Computed values

r2SCAN run on BaHo2BeO5 in P4/mbm (remark: 4f levels left out) finished: calculated energy gap = 3.2 eV
r2SCAN+rVV10 run on lithium gold oxide LiAuO2 in #12 finished: V/N = 11 A^3/atom
HSE with exchange set by host (25% Si, 33% Ge) run on B-doped Si (10^19.2 cm⁻³) grown at 1100 °C (remark: an upper limit) finished: log10 of the compensating charge density in e/cm³ = 12
Our DFT code (r2SCAN) run on GaAs:Be (45% AlAs, [Be] = 10^19 cm⁻³, growth temperature 900 °C, anion share 0.65) finished: log10 of the p-type carrier density in 1/cm³ = 19.00, acceptor level above the valence band maximum = 0.0371 eV, supersaturation of the dopant = -0.721 eV
r2SCAN run on titanium vanadium nitride TiVN2 in #166, ISPIN = 1 finished: V/N = 9 A^3/atom
r2SCAN run on NaScHfO4 in Pnma finished: self-trapping energy of the hole polaron = 0.81 eV, STH level depth = 2.27 eV
VASP (LAK) run on Al2In2As3Sb/AlGa3Sb4 (cation first, ε = +0% in AlGa3Sb4) (remark: positive if it keeps its carrier in the second material) finished: ΔE_v = 0.435 eV, CBO = -0.357 eV
HSE06 run on KTl2InCl4 in Imm2 finished: calculated min. direct gap = 1.99 eV
r2SCAN+rVV10 run on K2Se2S in #36 finished: ΔE_f = -0.9 eV/atom
Our DFT code (r2SCAN) run on silicon–germanium containing 45% germanium and 10^19.87 boron atoms/cm³, annealed at 625 °C following growth at 900 °C in a hydrogen ambient of 10^0 bar (remark: an upper limit) finished: log10 of the compensating charge density in e/cm³ = 12
HSE06 run on Ca3PI3 in #221 finished: calculated min. direct gap = 2.10 eV
DD-RSH-CAM with spin-orbit coupling run on cesium rubidium hydride Cs3RbH4 in #229 finished: calculated DD-RSH-CAM minimum direct gap minus fundamental gap = 0.00 eV